Simulation summary

Task: estimate the PET-MAD-S 1.6 (machine-learned potential) result for SrAg2S2 [P-3m1].
Answer: volume 22.4 Å³/atom

Task: estimate the DFT-HSE06 result for Ta substituting for Ag (5-fold site) in Ag6SiSO8 [I41/amd] (1 in 12) (remark: doubtful).
Answer: computed widest gap near the Fermi level 0.338 eV

Q: What does MS-B86bl give for B2Al3N5 [Imm2]?
A: The electron effective mass is 0.39 m_e.

Q: What does SevenNet-l3i5 (machine-learned potential) give for a neutral phosphorus vacancy defect in RbNa2Cu3P2 [R-3m] (32-site supercell, all Δμ = 0 relative to the elemental phases)?
A: The formation energy is 2.33 eV.

Q: What does MGGAC give for Cs2BaCdHgS4 [Cm]?
A: The electron effective mass is 0.39 m_e.

Task: estimate the HSE12 result for manganese on the gold site (next to 9 Au and 3 Sn) in Au5Sn [R32] (on 1 of 20 sublattice sites) (remark: doubtful).
Answer: density of states within about 0.4 eV of the Fermi level 0.192 states/eV per atom and net spin moment of the cell 5.001 μB

Task: estimate the DFT-r2SCAN result for Cd2MgZnSTe3 [Cm].
Answer: volume 30.5 Å³/atom

Task: estimate the optPBE-vdW result for Ti substituting for Co in B2 CoFe [Pm-3m] (1 in 16) (remark: doubtful).
Answer: density of states within about 0.4 eV of the Fermi level 0.942 states/eV per atom, spin polarisation near the Fermi level -63.62 %, net spin moment of the cell 65.51 μB and largest spin moment on one atom 2.623 μB

Q: What does SevenNet-0 (machine-learned potential) give for SrPb3O4 [Pm-3m] (remark: doubtful: the cell and its end members may not have kept one structure)?
A: The energy of mixing from SrO and PbO in the Fm-3m structure is -5.412 meV/atom.

Q: What does r2SCAN+D3(BJ) give for In2Ga4PSb5 [P3m1]?
A: The formation energy is -0.16 eV/atom.

Task: estimate the MS1 result for Bi substituting for Te in Ag2HgGeS3Te [Cm] (1 in 4) (remark: doubtful: the moment doesn't fit the electron count, so bands are partly filled on this k-mesh).
Answer: net spin moment of the cell 0.857 μB and largest spin moment on one atom 0.229 μB

Q: What does DFT-HSE06 give for the In3Ga2PSb4(11-20) surface [R3m] (thickness t = 4.4 Å) (remark: doubtful: it includes the strain energy of another functional's geometry)?
A: The surface energy is 0.30 J/m2.

Task: estimate the DFT-PBEsol result for the Sc2Pd2Ge(100) surface [C2/c] (thickness t = 8.5 Å).
Answer: surface energy 1.64 J/m2

Task: estimate the mBEEF result for Sc2V2O7 [C2/m].
Answer: computed widest gap near the Fermi level 2.361 eV and computed gap between filled and empty levels 0.579 eV

Task: estimate the MVS result for Zr4Rh4InGa3 [Imm2].
Answer: density of states within about 0.4 eV of the Fermi level 0.689 states/eV per atom

Task: estimate the DFT-r2SCAN result for the (100) surface of Ca6Mg5Al [Immm] (8.2 Å film).
Answer: work function 3.19 eV